DFT results

MS-B86bl predicts that cobalt at the chromium position in CrTaB4 [#191] (substitution level 1/4) has an electronic density of states near the Fermi level (within about 0.4 eV) of 0.297 states/eV per atom, a spin polarisation in the vicinity of the Fermi level of 9.43 %, a total spin magnetic moment of the cell of 7.475 μB and a highest spin magnetic moment among all atomic sites of 2.184 μB.

AM05 gives tantalum at the bismuth position in Bi2O2Te [#139] (substitution level 1/10) an electronic density of states near the Fermi level (within about 0.4 eV) of 0.242 states/eV per atom.

BEEF-vdW gives a neutral magnesium-site vacancy in Mg4BaGe3 [#123] (32-atom supercell) an electronic density of states near the Fermi level (within about 0.4 eV) of 0.234 states/eV per atom.

optB88-vdW gives Zr substituting for Ta in α-Ta2C [P-3m1] (1 in 18) an electronic density of states near the Fermi level (within about 0.4 eV) of 0.332 states/eV per atom.